Computed values

Q: What does r²SCAN+rVV10 give for triclinic C18H12CuS12 (P-1, No. 2) (+1.5% biaxial strain parallel to (010), zero out-of-plane strain)?
A: The calculated E_gap is 0.00 eV.